[r2SCAN, averaged at 300 K] Lu1 O4 Ta1 (P2₁, no. 4): mean hole mass = 2.70 mₑ
[a calculation of effective masses (r2SCAN on HSE06's structure, without spin-orbit coupling)] KBiTe2 (R-3m): mean hole mass = 1.38 mₑ, hole mass in the lightest direction = 0.94 mₑ, hole mass in the heaviest direction = 19.5 mₑ, density-of-states mass of the holes = 8.58 mₑ, holes' distance to the next band at their edge = 0.48 eV, holes' least distance to the next band, among the states near their edge = 0.09 eV
[r2SCAN, averaged at 300 K] Br4 Cl1 H3 O2 (P1, no. 1): mean hole mass = 3.79 mₑ
[r2SCAN, averaged at 300 K] Bi1 Na1 O2 (C2/c, no. 15): mean hole mass = 0.90 mₑ